Computed values

HSE06 on r²SCAN geometries run on low-density amorphous InGaZnO4 (4.75 g/cm³), Zn atom (neighbours O at 1.86, 1.88 and 1.91 Å; nearest metal Ga at 3.06 Å; 4.64 Å from the defect) at an O vacancy with two H 3.0 Å away (charge +1; as H2; the missing O was bonded to 1 Ga and 2 Zn; the metals nearest to the vacant site are Ga at 1.8 Å, Zn at 2.6 Å, Zn at 2.8 Å, In at 3.1 Å and Ga at 3.7 Å) (remark: a learned potential made the glass; the structure isn't a minimum in HSE06; this form is never the stable one in HSE06) finished: integrated s spin density within the atom's PAW sphere = 0.004 electrons, p-projected spin density integrated over the atomic PAW sphere = 0.003 electrons, spin-up minus spin-down d occupation in the atom's PAW sphere = 0.001 electrons